compound, symmetry, functional, net spin moment [μB/atom]
Mn₂SnSeS₃, "Amm2, #38", r2SCAN+rVV10, 0.00
Ba4MoO4(PO4)2, P-3m1, r2SCAN meta-GGA, 0.00
Cs₂Ni₃S₄, "P6₃/mmc, #194", r2SCAN+rVV10, 0.00
Ac₃BeAlS₇, "P6₃, #173", r2SCAN meta-GGA, 0.00
Na₂Tl₂P₂S₆, "C2/m, #12", r2SCAN+rVV10, 0.00
WMoTe4, Pmma, r2SCAN+D4, 0.00
Cs₄SnSiP₄, "I222, #23", r2SCAN+rVV10, 0.00
(HF)3(NF3), R3, r2SCAN+D3, 0.00
Pt₂SbTe, "R3m, #160", r2SCAN+rVV10, 0.00
Mg₂IrH₄, "C2/m, #12", r2SCAN meta-GGA, 0.00
Ca₃PdO₄, "Cmmm, #65", r2SCAN+rVV10, 0.00
ThBiSb, "Pnma, #62", r2SCAN meta-GGA, 0.00